Calculations on Mn5Pd4Pt (Pmmm) with r²SCAN + SOC yield a magnetocrystalline anisotropy constant of 0.21 MJ/m³ and a MCA energy of 0.039 meV per magnetic atom.